First-principles data

- a-InZnO (In:Zn = 1:3), O atom (bonded to 2 In and 2 Zn at 1.89 to 2.43 Å), defect-free, quenched sample 7: HSE06 on r²SCAN geometries (remark: such values missed their lab check; a learned potential made the glass) ¹⁷O C_Q 3.70 MHz
- hydroxylated m-ZrO₂(001) (7.5 μ-OH per nm²), band of the symmetric Si-C stretch of CH3 bonded to Si (one mode per cell) at the reacting site after the step O-H* + SiMe3(NMe2) → O-SiMe3* + HNMe2, 1.1 nm² cell: rev-vdW-DF2 (remark: not checked against measurements; the product may have lower forms) infrared band strength per cell for out-of-plane polarisation 0.4 km/mol
- aqueous-phase attack of the HF₂⁻ ion that cleaves the Si–N bond of SiF₃-NHSiH₃ (a cluster representing silicon nitride), 2 further explicit waters, etchant at 1 mol/L, associative path: ωB97M-V/C-PCM//B3LYP-D4 (remark: this method missed its lab check; a deeper minimum may come first, from which it would be higher; ωB97M-V's Si-N barriers are far below those from measured etch rates) Gibbs energy of activation at 25 °C taken as the largest increase from the reactants or any preceding minimum 26.4 kJ mol⁻¹, log₁₀(k_TST/s⁻¹) per bond (25 °C, [etchant] = 1 M) 8.2
- (0001)-oriented wurtzite AlN between short-circuited titanium-terminated TiN(111) electrodes, 8 cation planes thick, rock-salt TiN strained to fit the film, abrupt single-domain model, with 1/3 N added for each outermost cation at its top interface, polarized away from the top interface: r²SCAN+rVV10 (remark: not checked against measurements; sensitive to spin in the reference capacitor) n-type Schottky barrier shift at the top interface with respect to the stoichiometric case 0.84 eV
- *Al(C₂H₅)Cl → *AlCl + *C₂H₅ on the Al-terminated (101̄1) facet of Ni₂Al₃: rev-vdW-DF2 (remark: the barrier may be too low, as DFT didn't follow the whole path) aluminum-carbon distance in the activated complex (bond being broken) 2.56 Å, magnitude of the imaginary frequency at the transition state in the rigid-slab approximation 52 cm^-1, net Bader charge of the adsorbate at the transition state -0.86 e, E_ZPE(TS) − E_ZPE(IS) -0.03 eV
- aqueous-phase scission of the indium–oxygen bond in In(OH)F(H₂O)-OIn(OH)₂(H₂O) (a molecular model for In₂O₃) by H₃PO₄, 3 further explicit waters, etchant at 1 mol/L, a path on which the metal first binds the new group: ωB97M-V/SMD//B3LYP-D4 (remark: this method missed its lab check; includes the metal's uptake of water; the metal may hold too few waters; forms with a further bridge, which can be much lower, were left out) G_rel of the reactant complex (RC) at 25 °C, with the infinitely separated reactants set to zero -98.3 kJ mol⁻¹, ΔG_TS1 relative to the sum of the isolated reactants (In–O bond making, T = 25 °C) -84.1 kJ mol⁻¹, G_rel(TS2) at 25 °C (In–O bond rupture, isolated reactants = 0) -79.8 kJ mol⁻¹, relative free energy of the product complex (PC) at 25 °C, with the sum of the isolated reactants set to zero -91.5 kJ mol⁻¹
- P vacancy near the interface of Al₂O₃ on InP(001) with In surface termination, 2.0 Å into the InP from interface 1, the upper cation-terminated (001) face of InP against Al2O3, at a site bonded to 4 In, Fermi level at the VBM of InP, against black P: r²SCAN (remark: one site in one model; includes a wider rearrangement of the stack; not converged with the cell's size; not checked against measurements) formation energy (q = -1) 2.89 eV
- m-HfO₂, La-W pair (La_Hf–W_Hf), charge +1, atom: O with 1 W at 1.86 Å, 1 Hf at 2.23 Å and 1 La at 2.48 Å, 1.9 Å from the defect: PBEsol ΔSCF on r²SCAN geometries (remark: such values missed their lab check) O 1s binding energy shift with respect to the corresponding site in the pristine bulk 0.74 eV, O 1s core-level binding energy shift relative to the average over O sites in the perfect crystal 0.50 eV